DFT results

Crystal  Space group  System  Method  Remark  Result
hexagonal GaN  -  Cl replacing N, charge +2  DFT-HSE06  -  on-site force constant of Cl along the softest direction 9.4 eV/Å²; on-site force constant of Cl along the intermediate principal axis 9.5 eV/Å²; on-site force constant of Cl along the stiffest direction 9.5 eV/Å²
zincblende InP  No. 216  Cl replacing P, charge +2  DFT-r2SCAN  -  on-site IFC of Cl (isotropic) 1.9 eV/Å²
BN  F-43m  Cl on N's site, charge +2  DFT-PBEsol  from a small supercell, whose images affect the defect strongly  on-site IFC of Cl (isotropic) 27.5 eV/Å²
diamond (C)  -  substitutional Cl atom, charge +1  DFT-PBEsol  from a small supercell, whose images affect the defect strongly; the force constants are rough  on-site force constant of Cl along the softest direction 30.9 eV/Å²; on-site force constant of Cl along the intermediate principal axis 30.9 eV/Å²; on-site force constant of Cl along the stiffest direction 32.4 eV/Å²